Calculated properties

Formula & Symmetry & Case & Theory & Remark & Result \\
\hline
rhombohedral chromium diboride & R$\bar{3}$m, #166 & - & r2SCAN meta-GGA & - & electronic density of states near the Fermi level (within about 0.2 eV) 0.369 states/eV per atom \\
Ta8Cr & I4/mmm & - & DFT-LDA & - & electronic density of states near the Fermi level (within about 0.2 eV) 1.207 states/eV per atom \\
Ag9Cu & C2/m & +2% uniaxial strain along [001], other dimensions held & optB88-vdW & - & electronic density of states near the Fermi level (within about 0.2 eV) 0.242 states/eV per atom \\
SeTe & C2/m & -1% biaxial strain in the (001) plane & rev-vdW-DF2 & - & electronic density of states near the Fermi level (within about 0.2 eV) 0.305 states/eV per atom; average v$_{F}$ 7.875 10⁵ m/s; strain-induced change in total energy 0.796 meV atom⁻¹; direction-averaged in-plane stress σ$_{ip}$ (positive for tension) -0.502 GPa \\
trigonal AgCu$_{8}$ & P$\bar{3}$1m, #162 & +1% strain along the [1$\bar{1}$00] axis, no transverse cell relaxation & TM & doubtful: the k-mesh, or the interpolation on it, may be too coarse & electronic density of states near the Fermi level (within about 0.2 eV) 0.273 states/eV per atom \\
tetragonal CaRuC & P4/nmm, #129 & - & HSEsol & - & electronic density of states near the Fermi level (within about 0.2 eV) 0.279 states/eV per atom \\
tetragonal Au$_{3}$Sn & I4/mmm, #139 & - & GGA-PBEsol & - & electronic density of states near the Fermi level (within about 0.2 eV) 0.273 states/eV per atom; average v$_{F}$ 8.834 10⁵ m/s \\
tetragonal TiPt$_{4}$Al$_{3}$ & P4/mmm, #123 & using the TiRu$_{4}$Al$_{3}$ cell parameters & mBEEF & - & electronic density of states near the Fermi level (within about 0.2 eV) 0.561 states/eV per atom \\
Cu5Li4 & I4/mmm & - & r2SCAN meta-GGA & doubtful & electronic density of states near the Fermi level (within about 0.2 eV) 0.325 states/eV per atom \\
YbRuIn2 & Cmcm & - & HSE06 hybrid DFT & - & electronic density of states near the Fermi level (within about 0.2 eV) 0.291 states/eV per atom \\
cubic TiRhPdGa & F$\bar{4}$3m, #216 & - & PBEsol+SOC & - & electronic density of states near the Fermi level (within about 0.2 eV) 0.875 states/eV per atom \\
tetragonal YAu$_{2}$InAl & P4/nmm, #129 & - & LAK & doubtful & electronic density of states near the Fermi level (within about 0.2 eV) 0.385 states/eV per atom \\